Crystal	Space group	Case	Theory	Remark	Result
hexagonal LaAuSi	P6̄m2	(112̄0) surface plane, 8.6 Å film	PET-OMat-S (machine-learned potential)	-	surface formation energy 1.13 J/m2
tetragonal Fe₁₃Ir₃	P4/mmm	-	r²SCAN+rVV10	-	volume 12.3 Å3/atom
rhombohedral MgLa₂NbO₆	R3̄	Cl_O, 1 in 18	OFR2	-	near-Fermi-level density of states (DOS, window half-width ≈ 0.4 eV) 0.447 states/eV per atom
PtNi3GeSi3	R3	Co substituting for Pt, 1 in 4	DFT (PBEsol)	-	substitution energy E_sub -0.68 eV
tetragonal HfZr₃NbN₅	I4mm	neutral Nb_Hf, 50-atom cell, from the pure elements	DFT (PBEsol)	doubtful: the cells may differ in a second way, such as a distortion that only some of them made, so their differences needn't come from the stated change	E_f 1.32 eV
monoclinic SrZnF₅	C2/c	K_Sr, 1 in 4	r²SCAN+D4+SOC	doubtful: it includes the strain energy of another functional's geometry	substitution energy E_sub 7.14 eV
Sr2Au3Ga4Bi	C222	Zn substituting for Au (5-fold site), 1 in 9	DFT (r2SCAN)	-	a-axis length 6.405 Å; b-axis length 6.411 Å; c-axis lattice parameter 11.05 Å; mean dopant–neighbour distance over the 5 closest atoms 2.557 Å; relative change in volume per atom -0.551 %
Ru2CuAl3	Cmmm	(010) surface, 12.5 Å film	DFT-LDA	doubtful: it includes the strain energy of another functional's geometry	surface formation energy 2.32 J/m2
triclinic CaGe₂O₅	-	Re_Ca, 1 in 4	r²SCAN+rVV10	-	substitution energy E_sub 9.78 eV
monoclinic TiNbSi₄	C2/m	-	DFT (r2SCAN)	-	a-axis length 13.79 Å; b-axis length 3.530 Å; c-axis lattice parameter 7.179 Å; calculated density 4.810 g/cm^3; average nearest-neighbor distance 2.492 Å; conventional unit cell angle β 90.08 degrees
cubic MnHfF₆	Fm3̄m	Ta_Hf, 1 in 4	DFT (r2SCAN)	doubtful: the run may have ended in a false, metastable or unconverged electronic or spin state	substitution energy E_sub 4.53 eV
GaSi2GeC3N	Pm	-	TASK	-	electron band mass 0.45 m0
hexagonal Cu₃Sn	P6₃/mmc	-	r²SCAN+rVV10	-	near-Fermi-level density of states (DOS, window half-width ≈ 0.4 eV) 0.269 states/eV per atom
trigonal Pd₂Ge	P31m	Bi_Pd (11-fold site), 1 in 18	DFT (PBEsol)	-	near-Fermi-level density of states (DOS, window half-width ≈ 0.4 eV) 0.242 states/eV per atom
rhombohedral Ga₃Al₂P₂Sb₃	R3m	(112̄0) surface plane, 6.2 Å film	DFT-LDA	doubtful: it includes the strain energy of another functional's geometry	surface formation energy 0.73 J/m2
rhombohedral La₂FeAlO₆	R3̄	-	DD-RSH-CAM	not the ground state	theoretical width of the largest electronic gap close to E_F 5.823 eV; theoretical ε(lowest unoccupied) − ε(highest occupied) 5.823 eV; largest single-site spin moment (m_max) 4.368 μB
monoclinic Ag₇Cu₂	C2/m	neutral V_Ag (site 4 of 4), 27-atom cell	hybrid DFT (HSE06)	-	near-Fermi-level density of states (DOS, window half-width ≈ 0.4 eV) 0.224 states/eV per atom
tetragonal Pd₄Cu	I4/mmm	Zn_Cu, 1 in 5	DFT (PBEsol)	-	near-Fermi-level density of states (DOS, window half-width ≈ 0.4 eV) 1.392 states/eV per atom
RuFeAl2	Fm-3m	(110) surface, 6.2 Å film	DFT (r2SCAN)	doubtful: it includes the strain energy of another functional's geometry	surface formation energy 1.89 J/m2
tetragonal NaCd₇O₈	P4/mmm	far pair	DFT (PBEsol)	-	near-Fermi-level density of states (DOS, window half-width ≈ 0.4 eV) 0.511 states/eV per atom; pair association energy (negative favors association) 0.310 eV
hexagonal Fr₃OI	P6₃/mmc	(101̄0) surface plane, 7.0 Å film	hybrid DFT (HSE06)	-	E_vac − E_VBM 3.90 eV
T′-La2CuO4	I4/mmm	Cl substituting for O (4-fold site), 1 in 20	DFT (r2SCAN)	-	substitution energy E_sub 1.53 eV
tetragonal NbRu₃	I4/mmm	(100) surface plane, 5.8 Å film	SOGGA	-	work function 4.60 eV
orthorhombic MgGeP₂	Fdd2	-	mBJ	-	median optical transition energy 5.139 eV